DFT results

| Compound | Theory | Remark | Result |
|---|---|---|---|
| isolated Al adatom on Al(111) with in-surface Mg at a concentration of 1/4 ML | transition-state theory on RPBE with r²SCAN+rVV10's prefactor | not checked against measurements; the added element's arrangement is assumed; the prefactor is assumed, and may be tenfold off | rate constant kex(25 °C) per path for exchange with a surface atom 140 s⁻¹; rate constant kex(100 °C) per path for exchange with a surface atom 21000 s⁻¹; rate constant kex(250 °C) per path for exchange with a surface atom 6.4e+06 s⁻¹; rate constant kex(400 °C) per path for exchange with a surface atom 1.5e+08 s⁻¹ |
| a single Os adatom on Rh(100) | transition-state theory on r²SCAN+rVV10 | this method missed its lab check on barriers; the program warned about an electronic state; the prefactor is assumed, and may be tenfold off | rate constant kex(25 °C) per path for exchange with a surface atom 1.2 s⁻¹; rate constant kex(100 °C) per path for exchange with a surface atom 350 s⁻¹; rate constant kex(250 °C) per path for exchange with a surface atom 240000 s⁻¹; rate constant kex(400 °C) per path for exchange with a surface atom 8.8e+06 s⁻¹ |
| a single Pt adatom on Cu(110) under 3% of biaxial compression | transition-state theory on r²SCAN+rVV10 | not checked against measurements; the adatom is metastable, as it's lower once it enters or rearranges the surface; the prefactor is assumed, and may be tenfold off; only a scale, as the barrier is under 3 kT | rate constant kex(400 °C) per path for exchange with a surface atom 1.1e+11 s⁻¹ |